Calculated properties

tantalum silicide Ta₄₁Si₂₃ (#89); DFT-r2SCAN; bulk elastic modulus 227 GPa